CrF6HgNa [No. 102]
functional: PBE+U
formation enthalpy: -2.62 eV atom⁻¹